Calculated properties

Compound & Symmetry & Theory & Result \\
\hline
SnCuTi & P6_3/mmc & r²SCAN & quadrupole coupling size (Cu) 3.19 MHz; highest NQR line (Cu) 1.60 MHz; field gradient Vzz (Sn) 10.7 ×10²¹ V/m²; field gradient's asymmetry (Sn) 0.01 \\
Zn2PtLaGe & Imm2 & r²SCAN & quadrupole coupling size (Ge) 28.1 MHz; highest NQR line (Ge) 4.66 MHz \\
TiCaBaF7 & P2_1/c & r2SCAN+U & quadrupole coupling size (Ca) 1.97 MHz; highest NQR line (Ca) 0.414 MHz; field gradient Vzz (Ti) 5.92 ×10²¹ V/m²; field gradient's asymmetry (Ti) 0.35; quadrupole coupling size (Ti) 35.3 MHz; highest NQR line (Ti) 7.48 MHz \\
GaZnAu14 & Cmmm & r²SCAN & quadrupole coupling size (Ga) 3.63 MHz; highest NQR line (Ga) 1.82 MHz \\